First-principles data

* Cd3SeTe3Zn in Amm2: DFT (PBEsol) formation energy per atom -0.42 eV/atom
* B20 chromium monogermanide: DFT (PBEsol) formation energy per atom -0.05 eV/atom
* Pt3S3SeTe2 in P3m1, P3m1 order with 17% unlike pairs: PET-OMAD-S (machine-learned potential) (remark: doubtful: it includes the strain energy of another functional's geometry) formation energy per atom -0.35 eV/atom
* AgC2Cs in P42/mmc: DFT-LDA formation energy per atom 0.48 eV/atom
* Zn3SbI3 in Pm: PET-OMat-S (machine-learned potential) formation energy per atom -0.48 eV/atom
* ILaSe in Pnma: HSE06 hybrid DFT formation energy per atom -2.01 eV/atom
* As2Au5Sn in Immm: r2SCAN+rVV10 formation energy per atom 0.14 eV/atom
* cubic Co2NbSn: r2SCAN meta-GGA formation energy per atom -0.16 eV/atom
* FrKNaSb in P-3m1: LAK (remark: doubtful: it includes the strain energy of another functional's geometry) formation energy per atom -0.48 eV/atom
* CGe5 in Fmmm: SG4 (remark: doubtful: it includes the strain energy of another functional's geometry) formation energy per atom 0.57 eV/atom
* GeSe4TeZn4 in I4/m: r2SCAN meta-GGA formation energy per atom -0.39 eV/atom
* Bi4Cl4S2SeTe in Cm: PET-OMat-S+D3(BJ) (machine-learned potential) formation energy per atom -0.77 eV/atom
* C4GeSn in P-3m1: r2SCAN meta-GGA formation energy per atom 0.70 eV/atom
* Cu4Sb5U2 in I4/mmm: DFT (PBEsol) formation energy per atom -0.11 eV/atom
* Cu2Mg3O5 in Immm: RPA@r2SCAN formation energy per atom -1.77 eV/atom
* CaYSe2 in Imma: r2SCAN meta-GGA formation energy per atom -2.16 eV/atom